tetragonal Ba2ScAgSi2 (P-4m2), (001) face by r2SCAN+rVV10 → surface energy γ 0.36 J/m2
H–Si–(μ-O)–Si(CH2)(O)–F surface dimer by DFT (PBE) → strain and crowding energy E_strain+crowding 1.38 eV per dimer, E_ion 5.41 eV
crystal of CuAlO2 grown at anion share 1, copper share 1 and a temperature of 700 °C, with beryllium doping of 10^15 per cm³ by VASP (PBEsol) → common logarithm of the compensating charge per cubic centimetre 14.08, supersaturation expressed as a chemical potential difference -0.713 eV
orthorhombic ThAlGeSi (Cmcm) by r2SCAN meta-GGA → atomic volume 20.0 Å3/atom
calcium ferrite-type NaScTiO4 by DD-r2SCANH → Eg^dir − Eg (DD-r2SCANH) 0.10 eV
orthorhombic W2O5Cl2 (Fmm2) by r2SCAN+D4 → atomic volume 17.8 Å3/atom
orthorhombic BaNi2Si2 (Cmcm), (001) face, spin-paired calculation by r2SCAN+rVV10 → workfunction 1.70 eV
cubic LaAu (Pm-3m), (111) face by DFT (PBE) → workfunction 2.83 eV
LiCu (Pm-3m), (110) surface by r2SCAN+rVV10 → surface energy γ 0.89 J/m2
0.15% Hf-doped Cu with 60 nm grains and Σ5(100) twist GBs by DFT (PBE) → self-diffusion activation energy in the solute-covered boundary 1.05 eV, energy change upon segregation ΔE_seg -0.812 eV
TiGe3O8 (P-4m2) by r2SCAN+rVV10 → E_f -2.00 eV atom⁻¹
monoclinic CoTaTe2 (P21/c) by r2SCAN+rVV10 → E_f -0.30 eV atom⁻¹